Calculated properties

Within PBEsol, a (111) superlattice composed of the perovskites BaTiO₃ and CaTiO₃ (2 then 2 cation planes, unstressed, s.g. R3, a ≤ b ≤ c in pseudocubic axes) (remark: the same calculation in PBEsol on the r2SCAN+rVV10 structure missed its lab check) is found to have an optical permittivity along a of 6.01, an optical permittivity along b of 6.01 and an optical permittivity along c of 6.01.
Ruddlesden-Popper Sr₅Ti₄O₁₃ with 1 Sr replaced by K and 1 Ti replaced by Ta per 2 formula units (lowest-energy arrangement found, stress-free, in C2, axes from the undistorted RP structure with a ≤ b) was studied in PBEsol on r2SCAN+rVV10 geometries (remark: this method missed its lab check), where its optical permittivity along a equals 5.62, its optical permittivity along b equals 5.62 and its optical permittivity along c equals 5.21.